Simulation summary

Crystal, Case, Theory, Remark, Result
oxygen-modified monolayer MoS2 with 5.7 O per nm², "recoil ejection of S from the surface, kick along the outward normal to the S atom, which has 2 S-Mo and 1 S-S bonds to the surface and lies 4.55 Å below the highest atom, 1.40 nm² cell at 0 K", r2SCAN+rVV10 on r2SCAN geometries, not checked against measurements, frozen-geometry removal energy E_rem of neutral S 5.16 eV
"rearranged form of bare monoclinic HfO2(001), then modified (added HCl: 0.9 per nm²)", "recoil ejection of OH from the surface, T = 0 K, supercell area 1.06 nm², outward normal recoil of the whole OH species, with its O atom 0.94 Å deeper than the topmost atom and 2 O–Hf bonds to the surface", RPBE on r2SCAN geometries, not checked against measurements, unrelaxed removal energy of neutral OH (all atoms fixed) 5.74 eV
"Si0.5Ge0.5(100)-(2×1) with one H on each dimer atom, then O added at 6.5 per nm²", "recoil ejection of SiHO2 from the surface, kick along the outward normal to the group SiHO2 as a whole with ligands that it shared with its neighbours, which has 1 Si-O, 1 O-Ge and 1 O-Si bonds to the surface and whose Si lies 1.21 Å below the highest atom, 1.22 nm² cell at 0 K", HSE06 on r2SCAN geometries, not checked against measurements, unrelaxed removal energy of neutral SiHO2 (all atoms fixed) 12.50 eV
H-terminated Si(110) (one H per surface Si) after addition of 1.6 HF per nm², "recoil ejection of SiHF2 from the surface, SiHF2 recoiling as a unit along the outward normal, bound to the surface by 1 Si–Si bond, its Si initially 0.91 Å below the uppermost atom, 1.25 nm² supercell at 0 K", DFT-r2SCAN, this method missed its lab check on differences between elements' cohesive energies, unrelaxed removal energy of neutral SiHF2 (all atoms fixed) 2.98 eV